Calculations on the (110) facet of Sc5CoAg4 (space group P4/mmm, #123) (thickness t = 6.9 Å) with LDA yield an electron work function of 3.3 eV. Calculations on the (001) facet of Ca2Ir2GaAl (space group C2/c, #15) (thickness t = 6.2 Å) with HSE06 yield an electron work function of 3.6 eV. With PBEsol, we obtain for the (10-10) facet of ScMnGe (space group P-62m, #189) (thickness t = 16.9 Å) an electron work function of 3.5 eV. With HSE06, we obtain for the (101) facet of TaPt (space group P4/mmm, #123) (thickness t = 9.2 Å) an electron work function of 4.9 eV.